Calculated properties

rhombohedral Sn₃AlSr₂ in #160 | isotropic Eliashberg theory in r2SCAN | superconducting temperature by isotropic Eliashberg theory 0.0 K
tetragonal GaLiGe₂N₄(211) in #121 | r2SCAN (remark: may be polar) | surface energy 2.22 J/m²